With GGA-PBEsol, we obtain for Vac_S× (6-fold site) in Na₂NbS₄V in P6̄m2 (32 atoms per supercell, pure elements as reference) a defect formation energy of 3.9 eV. With GGA-PBEsol, we obtain for a neutral vanadium antisite on the W site in V₂W in Fd3̄m (supercell size: 24 atoms, chemical potential limit: W-rich) a defect formation energy of 0.3 eV. Calculations on a neutral Zn vacancy in SrMg4Zn in Pmma (48-atom cell, from the pure elements) with r²SCAN yield a defect formation energy of 0.9 eV. With DFT-LDA, we obtain for a neutral Ge vacancy (site 1 of 2) in Si3CGe2 in P3m1 (24-atom cell, from the pure elements) (remark: doubtful: it includes the strain energy of another functional's geometry) a defect formation energy of 2.3 eV. With GAM, we obtain for V_Se× (6-fold site) in Al₂Ca₂Se₅ in P3̄m1 (36 atoms per supercell, pure elements as reference) (remark: doubtful: it includes the strain energy of another functional's geometry) a defect formation energy of 3.4 eV. With r²SCAN, we obtain for Mgᵢ× in AuKMgSe₂ in P2/c (30 atoms per supercell, pure elements as reference) a defect formation energy of 0.3 eV. With DFT-LDA, we obtain for Al_Fe× (site 1 of 2) in Al₄Fe₈U in C2/m (26 atoms per supercell, pure elements as reference) (remark: doubtful: it includes the strain energy of another functional's geometry) a defect formation energy of -0.1 eV. Calculations on a neutral Mo-on-Hf antisite in HfMoSb in I4/mmm (30-atom cell, from the pure elements) with rSCAN (remark: doubtful: it includes the strain energy of another functional's geometry) yield a defect formation energy of 2.2 eV. Calculations on Se_I× in IMo₃Se₃ in R3̄ (28 atoms per supercell, pure elements as reference) with r²SCAN yield a defect formation energy of 0.2 eV. With r²SCAN, we obtain for Srᵢ× in Ag₃Al₄AuSr₂ in P4̄m2 (30 atoms per supercell, pure elements as reference) a defect formation energy of 2.7 eV. Calculations on V_N× (site 1 of 6) in Al₂B₃InN₆ in Cm (36 atoms per supercell, pure elements as reference) with r²SCAN yield a defect formation energy of 3.7 eV. Calculations on Scᵢ× in Pd₅SSc in P4/mmm (28 atoms per supercell, pure elements as reference) with GGA-PBEsol yield a defect formation energy of -0.3 eV. Calculations on Ptᵢ× in GeHfPt in Pnma (24 atoms per supercell, pure elements as reference) with vdW-DF3-opt1 (remark: doubtful: it includes the strain energy of another functional's geometry) yield a defect formation energy of 4.0 eV. Calculations on V_Y× in Mg₂Si₂Y in P4/mmm (30 atoms per supercell, pure elements as reference) with HSE (remark: doubtful: it includes the strain energy of another functional's geometry) yield a defect formation energy of 3.7 eV. With r²SCAN, we obtain for V_Ta× in GeTaY in I4/mmm (30 atoms per supercell, pure elements as reference) a defect formation energy of 2.1 eV. Calculations on a neutral La vacancy in LaNiGeN in P4/nmm (32-atom cell, from the pure elements) with SevenNet-l3i5 (machine-learned potential) yield a defect formation energy of 4.2 eV. Calculations on Nb_Hf× (site 1 of 2) in HfN₂Nb in P6̄m2 (48 atoms per supercell, pure elements as reference) with r²SCAN yield a defect formation energy of 1.0 eV. With SevenNet-l3i5 (machine-learned potential), we obtain for V_Rh× (11-fold site) in Ge₂Rh₃Zr in P6₃/mmc (36 atoms per supercell, pure elements as reference) a defect formation energy of 1.5 eV. Calculations on Nbᵢ× in HfK₃Nb₂O₉ in P3̄m1 (30 atoms per supercell, pure elements as reference) with PET-MAD-S 1.6 (machine-learned potential) yield a defect formation energy of -1.5 eV. With optPBE-vdW, we obtain for a neutral Te-on-Sn antisite in CdSn2Te3 in I4/mmm (30-atom cell, from the pure elements) (remark: doubtful: it includes the strain energy of another functional's geometry) a defect formation energy of 1.1 eV. Calculations on Sb_P× (site 4 of 5) in B₆P₅Sb in Cm (48 atoms per supercell, pure elements as reference) with r²SCAN yield a defect formation energy of 2.3 eV. Calculations on V_Zr× (site 1 of 5) in Al₃HfZr₁₂ in P4/mmm (32 atoms per supercell, pure elements as reference) with HSE (remark: doubtful: it includes the strain energy of another functional's geometry) yield a defect formation energy of 2.8 eV. Calculations on a neutral C interstitial in RhPdIn2 in P4/mmm (32-atom cell, from the pure elements) with MS-PBEl (remark: doubtful: it includes the strain energy of another functional's geometry) yield a defect formation energy of 3.6 eV. With BEEF-vdW, we obtain for Ir_Ti× in Ir₂LaTi₂ in I4/mmm (25 atoms per supercell, pure elements as reference) (remark: doubtful: it includes the strain energy of another functional's geometry) a defect formation energy of 0.6 eV. Calculations on a neutral La vacancy (15-fold site) in La2AlSi in Pmc21 (32-atom cell, from the pure elements) with GGA-PBEsol yield a defect formation energy of 3.0 eV. With PET-OMat-S (machine-learned potential), we obtain for a neutral K vacancy (8-fold site) in K2P3 in Fddd (40-atom cell, P-rich) a defect formation energy of 0.0 eV. Calculations on Hᵢ× in CaGa₂Rh₃ in P6/mmm (36 atoms per supercell, pure elements as reference) with DFT-LDA (remark: doubtful: it includes the strain energy of another functional's geometry) yield a defect formation energy of -1.0 eV. With GGA-PBEsol, we obtain for a neutral Si-on-Hf antisite in HfSi2O6 in C2/c (36-atom cell, from the pure elements) a defect formation energy of 4.1 eV. Calculations on V_O× in Ba₃NaO₆Sb in R3̄c (44 atoms per supercell, pure elements as reference) with MACE-MPA-0+D3(BJ) (machine-learned potential) yield a defect formation energy of 4.7 eV. With r2SCAN+SOC, we obtain for Agᵢ× in AgSr₂Zn in P4/mmm (32 atoms per supercell, pure elements as reference) (remark: doubtful: it includes the strain energy of another functional's geometry) a defect formation energy of 0.7 eV. Calculations on Heᵢ× in Bi₂LaSn in P4/mmm (32 atoms per supercell, pure elements as reference) with GGA-PBEsol yield a defect formation energy of 1.5 eV. Calculations on V_Se× in HgK₂Se₄Sn in I4̄2m (32 atoms per supercell, pure elements as reference) with HSE (remark: doubtful: it includes the strain energy of another functional's geometry) yield a defect formation energy of 1.3 eV.